First-principles data

* Cd$_2$Au$_2$YMg [P$\bar{3}$m1]: PET-MAD-S 1.6 (machine-learned potential) (remark: without LO-TO splitting) highest Γ-point phonon frequency 227 1/cm
* PbThLi$_2$Se$_4$ [P2/m]: PET-MAD-S 1.6 (machine-learned potential) polycrystalline shear modulus in the Voigt-Reuss-Hill approximation 21.58 GPa, E$_{Hill}$ 54.56 GPa, Voigt-Reuss-Hill Poisson ratio ν$_{VRH}$ 0.264, v$_L$ (polycrystal) 3.261 km s⁻¹, transverse elastic wave velocity in the polycrystal 1.847 km s⁻¹, θ$_D$ from elastic constants 208.5 K